CeAg2CuCl8 (space group P-1) by r²SCAN+U+rVV10 => occupation n_4d per Ag atom 9.8, occupied Ag 4d band centre relative to the VBM -2.01 eV, occupation n_5d per Ce atom 1.9, occupation n_4f per Ce atom 1.0, occupied Ce 4f band centre relative to the VBM -1.62 eV, occupation n_3d per Cu atom 9.4
V3Mo2Cr2 intermetallic (space group C2/m) by r2SCAN => Drude plasma frequency 3.97 eV, Fermi-surface rms average of vF 3.30 ×10⁵ m/s, ρ0λ product 11.7 ×10⁻¹⁶ Ω m², ωp,min 3.14 eV, max. plasma freq. 4.92 eV, product of resistivity and electron mean free path along the most favourable axis 8.25 ×10⁻¹⁶ Ω m²
skutterudite Ge12Pt4Sr by r2SCAN => occupation n_5d per Pt atom 8.9, band center ε_5d − EF of occupied Pt states -3.81 eV, occupation n_4s per Ge atom 1.5, band center ε_4s − EF of occupied Ge states -8.17 eV, occupation n_4p per Ge atom 2.6, band center ε_4p − EF of occupied Ge states -3.17 eV
Rh2AuIn intermetallic (space group Fm-3m) by r2SCAN => imaginary part of the dielectric constant due to interband transitions at 3 eV 11, imaginary part of the dielectric constant due to interband transitions at 5 eV 6.5